Computed values

Calculations on low quartz (SiO2) with non-SCC DFTB (tight binding) yield an energy relative to the C2/c structure of 1.21 meV/atom.